Formula & Symmetry & System & Theory & Remark & ⁷⁵As isotropic hyperfine coupling constant a_iso [MHz] & ⁷⁵As anisotropic hyperfine constant b (A∥ = a + 2b) [MHz] \\
\hline
zinc-blende GaAs & F-43m & interstitial Co, charge +1, spin 1, about Td symmetry, nucleus: As with 4 Ga at 2.41 to 2.46 Å, 4.98 Å from the atom with the most spin, mean of 4 alike & r2SCAN on HSE06 geometries & the isotropic part lacks core polarization; in a test radical the isotropic part was over 25% off the all-electron value & -1.84 & -0.02 \\